Simulation summary

HSE06 hybrid DFT predicts that the zinc aluminum oxide Zn5Al18O32 (R3m) has a calculated E_gap of 5.1 eV.